CoBi<sub>2</sub>O<sub>6</sub> (P-31m, trigonal), uniaxial [0001] strain of +2.4% / r²SCAN (remark: doubtful: two programs disagree under PBEsol) / density of states within about 0.2 eV of the Fermi level 0.290 states/eV per atom / spin polarisation near the Fermi level -94.67 % / largest spin moment on one atom 2.712 μB / uniaxial stress, positive in tension 2.467 GPa
MnCoZn<sub>4</sub> (P4/mmm, tetragonal), uniaxial [100] strain of -1% / PET-OMat-S (machine-learned potential) (remark: without LO-TO splitting) / top optical phonon 237 cm-1
Fr<sub>2</sub>TlInI<sub>6</sub> (Fm-3m, cubic) / PBEsol+D3(BJ)-ATM+SOC (remark: without LO-TO splitting) / top optical phonon 140 cm-1
MgZn<sub>2</sub>Se<sub>3</sub> (I-4m2, tetragonal) / WC / volume 24 Å³/atom
Co2Pt2IrAl (P4mm) / GGA-PBEsol (remark: without LO-TO splitting) / top optical phonon 339 cm-1
TeBr3 (Cm), at 1.5 GPa / PET-OMat-S+D3(BJ) (machine-learned potential) / volume 30 Å³/atom
Y8Si5C (I-4) / r²SCAN / lowest optical phonon at the zone centre (negative if imaginary) 23.91 cm⁻¹
Ta6CN5 (P-6m2) / GGA-PBEsol / density of states within about 0.4 eV of the Fermi level 0.272 states/eV per atom / shear modulus (Hill average) 245.6 GPa / Young's modulus (Hill average) 597.7 GPa / elastic constant C11 659.7 GPa / elastic constant C12 203.9 GPa / elastic constant C13 149.3 GPa
MgPbSn<sub>2</sub>Te<sub>4</sub> (P2/m, monoclinic), +1.5% isotropic strain within the (001) plane / r²SCAN / lowest optical phonon at the zone centre (negative if imaginary) -29.51 cm⁻¹
Li<sub>2</sub>BaS<sub>2</sub> (I4/mmm, tetragonal) / DD-r²SCANH / calculated band gap 3.5 eV
Sr<sub>2</sub>SiF<sub>8</sub> (C2/m, monoclinic), uniaxial [001] strain of +3% / r²SCANh / calculated band gap 8.6 eV
Co<sub>3</sub>ZnC (Pm-3m, cubic) / HSE / net moment 1.1 μB/atom
Co<sub>2</sub>InGe<sub>2</sub> (P-3m1, trigonal) / vdW-DF-C09 / density of states within about 0.2 eV of the Fermi level 0.366 states/eV per atom
NbRu<sub>3</sub>Al<sub>2</sub> (Cmmm, orthorhombic) / PET-OMat-S (machine-learned potential) / energy of formation -0.6 eV/atom
Mg<sub>2</sub>SeTe (I-42d, tetragonal), -1.5% isotropic strain within the (100) plane / r²SCAN / volume 29 Å³/atom
BaAg<sub>2</sub>Br<sub>8</sub> (I422, tetragonal) / GGA-PBEsol / lowest optical phonon at the zone centre (negative if imaginary) 33.71 cm⁻¹